[PBE0-D3(BJ)/SMD//B3LYP-D4] aqueous cleavage of the Ge-O bond of Ge(OH)3-OSiH3 (a cluster model of SiGe's oxide) by acetic acid, 3 extra explicit H2O, [etchant] = 1 M, associative pathway (remark: this method missed its lab check): complexation free energy at 25 °C (reactant complex minus separated reactants) = 17.2 kJ mol⁻¹, G_rel of the 1st intermediate (adduct, T = 25 °C, referenced to separated reactants) = 33.4 kJ mol⁻¹, TS2 free energy referenced to the free reactants (H-transfer step, T = 25 °C) = 55.3 kJ mol⁻¹, ΔG(IM2) relative to isolated reactants (adduct, T = 25 °C) = 49.1 kJ mol⁻¹, G_rel of the 3rd TS (Ge-O bond-breaking step, T = 25 °C, zero at isolated reactants) = 50.2 kJ mol⁻¹, ΔG of the product complex vs. separated reactants (25 °C) = 31.3 kJ mol⁻¹
[r2SCAN-D4/SMD//B3LYP-D4] aqueous cleavage of the Hf-O bond of HfF3-OSi(OH)3 (a cluster model of a silicate of Hf) by acid hydrolysis with H3O⁺, 3 extra explicit H2O, [etchant] = 1 M, hydrolysis pathway (remark: this method missed its lab check; includes the metal's uptake of water; the metal may hold too few waters; forms with a further bridge, which can be much lower, were left out): complexation free energy at 25 °C (reactant complex minus separated reactants) = -56.6 kJ mol⁻¹, ΔG‡ (Hf–O cleavage, 25 °C, vs. separated reactants) = -24.8 kJ mol⁻¹, ΔG of the product complex vs. separated reactants (25 °C) = -58.3 kJ mol⁻¹
[r2SCAN-D4/SMD//B3LYP-D4] reaction Si(OSiH3)(OH)2-OSiH3 + HF + H3PO4 (aq, Si-O cleavage, SiO2 cluster model), reactants plus 3 explicit H2O, preformed etchant complex conc. 1 M, associative mechanism (remark: this method missed its lab check): complexation free energy at 25 °C (reactant complex minus separated reactants) = 17.9 kJ mol⁻¹, relative Gibbs energy of TS1 (Si-F bond forming and H transfer, 25 °C, separated reactants taken as zero) = 53.4 kJ mol⁻¹, G_rel of the 1st intermediate (adduct, T = 25 °C, referenced to separated reactants) = 39.4 kJ mol⁻¹, ΔG(IM2) relative to isolated reactants (adduct, T = 25 °C) = 39.2 kJ mol⁻¹, G_rel of the 3rd TS (Si-O bond-breaking step, T = 25 °C, zero at isolated reactants) = 45.0 kJ mol⁻¹, ΔG of the product complex vs. separated reactants (25 °C) = 16.4 kJ mol⁻¹
[r2SCAN-D4/SMD//B3LYP-D4] the aqueous cleavage of the Si-C bond of Si(OSiH3)2(OH)-CH3 (a cluster model of a low-k organosilicate) by HF2⁻, 3 further explicit waters, etchant at 1 mol/L, associative path (remark: this method missed its lab check): complexation free energy at 25 °C (reactant complex minus separated reactants) = 19.2 kJ mol⁻¹, relative Gibbs energy of TS1 (Si-F bond forming and H transfer, 25 °C, separated reactants taken as zero) = 81.7 kJ mol⁻¹, ΔG of the adduct intermediate with respect to the separate reactants at 25 °C = 49.6 kJ mol⁻¹, ΔG(isolated reactants → transition state 2) for Si–C cleavage accompanied by H transfer at 25 °C = 144.9 kJ mol⁻¹, ΔG of the product complex vs. separated reactants (25 °C) = -83.4 kJ mol⁻¹
[r2SCAN-D4/SMD//B3LYP-D4] aqueous cleavage of the B-O bond of B(OH)2-OSi(OH)3 (a cluster model of borosilicate glass) by H2O2 (keeping its O-O bond), 3 extra explicit H2O, [etchant] = 1 M, associative pathway (remark: this method missed its lab check): complexation free energy at 25 °C (reactant complex minus separated reactants) = 9.9 kJ mol⁻¹, G_rel of the 1st intermediate (adduct, T = 25 °C, referenced to separated reactants) = 31.7 kJ mol⁻¹, TS2 free energy referenced to the free reactants (H-transfer step, T = 25 °C) = 41.5 kJ mol⁻¹, ΔG(IM2) relative to isolated reactants (adduct, T = 25 °C) = 45.0 kJ mol⁻¹, G_rel of the 3rd TS (B-O bond-breaking step, T = 25 °C, zero at isolated reactants) = 47.5 kJ mol⁻¹, ΔG of the product complex vs. separated reactants (25 °C) = 14.9 kJ mol⁻¹
[r2SCAN-D4/SMD//B3LYP-D4] the aqueous cleavage of the Ga-O bond of Ga(OH)2(H2O)-OSn(OH)3 (a cluster model of an oxide of In, Ga, Zn or Sn, such as IGZO or ITO) by HF with H3O⁺, 3 further explicit waters, etchant at 1 mol/L, its parts already together, a path on which the metal first binds the new group (remark: this method missed its lab check; includes the metal's uptake of water; the metal may hold too few waters; forms with a further bridge, which can be much lower, were left out): complexation free energy at 25 °C (reactant complex minus separated reactants) = -61.2 kJ mol⁻¹, relative Gibbs energy of TS1 (Ga-F bond forming and H transfer, 25 °C, separated reactants taken as zero) = -49.7 kJ mol⁻¹, relative Gibbs energy ΔG of the intermediate (bond uncleaved, incoming non-water group bound to the metal, 25 °C, separated reactants as zero) = -93.2 kJ mol⁻¹, ΔG‡(TS2) with respect to the separated reactants for Ga–O bond scission at 25 °C = -64.0 kJ mol⁻¹, ΔG of the product complex vs. separated reactants (25 °C) = -77.9 kJ mol⁻¹
[PBE0-D3(BJ)/SMD//B3LYP-D4] the aqueous cleavage of the Zn-O bond of Zn(OH)(H2O)2-OZn(OH)(H2O)2 (a cluster model of an oxide of In, Ga, Zn or Sn, such as IGZO or ITO) by water, 3 further explicit waters, in pure water, hydrolysis (remark: this method missed its lab check; includes the metal's uptake of water; the metal may hold too few waters; forms with a further bridge, which can be much lower, were left out): complexation free energy at 25 °C (reactant complex minus separated reactants) = -19.4 kJ mol⁻¹, ΔG‡ (Zn–O cleavage, 25 °C, vs. separated reactants) = 20.6 kJ mol⁻¹, ΔG of the product complex vs. separated reactants (25 °C) = -8.9 kJ mol⁻¹
[LC-ωPBE-D3(BJ)/SMD//B3LYP-D4] the aqueous cleavage of the B-O bond of [BF3-OH]⁻ by HF with H3O⁺, 3 further explicit waters, etchant at 1 mol/L, its parts already together, direct path with no adduct (remark: this method missed its lab check): complexation free energy at 25 °C (reactant complex minus separated reactants) = 7.8 kJ mol⁻¹, Gibbs energy at 25 °C of the activated complex (forming B···F, breaking B···O, transfer of H) minus that of the isolated reactants = 94.0 kJ mol⁻¹, ΔG of the product complex vs. separated reactants (25 °C) = -14.2 kJ mol⁻¹
[ωB97M-V/SMD//B3LYP-D4] the aqueous cleavage of the Si-O bond of Si(NHSiH3)(OSiH3)(OH)-OSiH3 (a cluster model of silicon oxynitride) by water (helped by H3PO4), 3 further explicit waters, etchant at 1 mol/L, associative path (remark: this method missed its lab check): complexation free energy at 25 °C (reactant complex minus separated reactants) = 36.4 kJ mol⁻¹, activation free energy from the separated reactants to the first transition state (Si–O bond formation) at 25 °C = 61.6 kJ mol⁻¹, G_rel of the 1st intermediate (adduct, T = 25 °C, referenced to separated reactants) = 50.0 kJ mol⁻¹, Gibbs free energy of TS2 (2 H transfers) relative to the separated reactants at 25 °C = 51.6 kJ mol⁻¹, ΔG(IM2) relative to isolated reactants (adduct, T = 25 °C) = 34.8 kJ mol⁻¹, relative free energy of TS3 (2 H transfers, 25 °C, isolated reactants = 0) = 79.0 kJ mol⁻¹
[PBE0-D3(BJ)/SMD//B3LYP-D4] aqueous oxidation of the Si-C bond of Si(OH)3-CH2SiH3 (a cluster model of SiC or SiCO) by H2O2, stepwise oxidative pathway, 1 M etchant, 3 added explicit waters (remark: this method missed its lab check): complexation free energy at 25 °C (reactant complex minus separated reactants) = 12.1 kJ mol⁻¹, ΔG of the adduct intermediate with respect to the separate reactants at 25 °C = 96.2 kJ mol⁻¹, Gibbs energy of the second transition state relative to the separated reactants (C-O forms, Si-C breaks, O-O breaks and H transfer, 25 °C) = 150.7 kJ/mol, ΔG of the product complex vs. separated reactants (25 °C) = -295.0 kJ mol⁻¹
[LC-ωPBE-D3(BJ)/SMD//B3LYP-D4] aqueous-phase scission of the tin–oxygen bond in Sn(OH)3-OSn(OH)3 (a molecular model for SnO2) by HF, no further explicit waters, etchant at 1 mol/L, a path on which the metal first binds the new group (remark: this method missed its lab check; includes the metal's uptake of water; the metal may hold too few waters; forms with a further bridge, which can be much lower, were left out): complexation free energy at 25 °C (reactant complex minus separated reactants) = -0.6 kJ mol⁻¹, relative Gibbs energy of intermediate 1 (bond intact, new group other than H2O on the metal center, 25 °C, separated reactants = 0) = -52.3 kJ mol⁻¹, TS2 free energy referenced to the free reactants (H-transfer step, T = 25 °C) = 12.0 kJ mol⁻¹, G(INT2) − G(separated reactants) at 25 °C (bond intact, new non-aqua ligand on the metal) = -48.1 kJ mol⁻¹, G_rel of the 3rd TS (Sn-O bond-breaking step, T = 25 °C, zero at isolated reactants) = -0.8 kJ mol⁻¹, ΔG of the product complex vs. separated reactants (25 °C) = -7.6 kJ mol⁻¹
[ωB97M-V/SMD//B3LYP-D4] oxidation of the Si-Si linkage in Si(OH)2F-SiH3 (a molecular model of silicon) in aqueous media with H2O2 as the oxidant, stepwise oxidative pathway, 1 M etchant, 3 added explicit waters (remark: this method missed its lab check): complexation free energy at 25 °C (reactant complex minus separated reactants) = 17.4 kJ mol⁻¹, ΔG of the adduct intermediate with respect to the separate reactants at 25 °C = 52.6 kJ mol⁻¹, G_rel of TS2 (Si–O formation + Si–Si scission + O–O scission + H transfer, 25 °C, zero at isolated reactants) = 82.1 kJ mol⁻¹, ΔG of the product complex vs. separated reactants (25 °C) = -535.3 kJ mol⁻¹